Computed values

PdAs2 (palladium diarsenide) (space group Pa-3, No. 205), (001) surface, film thickness 6.0 Å by r2SCAN => theoretical lowest direct band-gap energy E_dir 0.405 eV
W3Mo2N5 (space group P-6m2) by PBE => density of states N(E) averaged over approximately E_F ± 0.4 eV 0.532 states/eV per atom